transition-state theory on rev-vdW-DF2//r2SCAN+rVV10 run on clean Ru(0001), bis(cyclopentadienyl)dimethylhafnium adsorbed on a full inhibitor layer of 3-hexyne (bound by hexyne → C6H9* + ½ H2; 3.2 per nm²), 1.57 nm² cell (remark: not checked against measurements; with estimated vibrations) finished: log10 of the rate constant for non-dissociative desorption in s⁻¹ at 150 °C = 12.2
transition-state theory on ωB97M-V//r2SCAN+rVV10 run on α-cristobalite SiO₂(101) at a coverage of 4.9 Cl nm⁻², methoxo(methyl)bis(methylcyclopentadienyl)hafnium adsorbed, 1.63 nm² cell (remark: not checked against measurements) finished: log10 of the rate constant for non-dissociative desorption in s⁻¹ at 150 °C = 10.6, log10 of the rate constant for non-dissociative desorption in s⁻¹ at 250 °C = 12.1, log10 of the rate constant for non-dissociative desorption in s⁻¹ at 350 °C = 13.0